[r²SCAN] Ag3Sc2Ca (No. 123): average net Bader charge per Ca atom = 1.32 e, average net Bader charge per Sc atom = 1.54 e, average net Bader charge per Ag atom = -1.47 e
[r²SCAN] KErO2 (R-3m): shortest Er–O bond length = 2.27 Å, shortest K–O bond length = 2.77 Å
[r²SCAN] type-I clathrate Ga3Ba4Si20: mean Bader basin volume V_Bader of Ba = 26.1 Å³, mean Bader basin volume V_Bader of Ga = 18.8 Å³, mean Bader basin volume V_Bader of Si = 20.3 Å³
[r²SCAN] Zn5Ba2Ge (No. 63): reflectivity at 450 nm = 49 %, reflectivity at 550 nm = 58 %, reflectivity at 633 nm = 65 %, reflectivity at 650 nm = 64 %
[r2SCAN+rVV10] Hf2TiSe6 (C2/m): Pugh's ratio B/G = 1.90, speed of sound (longitudinal) = 2.99 km/s, transverse elastic wave velocity v_t = 1.66 km/s, Debye-averaged speed of sound = 1.85 km/s, T_D = 189 K, lower limit of lattice thermal conductivity = 0.41 W/m-K
[r²SCAN] ordered Pd3Sn0.75Si0.25 (No. 123): Fermi-level DOS including spin-orbit effects = 0.27 per eV per atom
[r²SCAN] Y3CoSi2 (Pnma): D(E_F) = 0.50 per eV per atom
[r2SCAN+U] VNb4MgO12 (No. 1): bulk modulus B = 115 GPa